First-principles data

Within B3LYP-D4/C-PCM with no outer waters, aqueous [Pb(C10H12N2O8)]²⁻ (roughly trigonal prismatic, singlet, ligand bound by 2 amine N and 4 carboxyl O; ligand, in any protonation state: ethylenediaminetetraacetate) is found to have a minimum Pb–O_carboxyl bond distance of 2.555 Å, a longest bonded Pb–O(carboxy) distance of 2.668 Å and a Pb–N(amine) distance of 2.612 Å.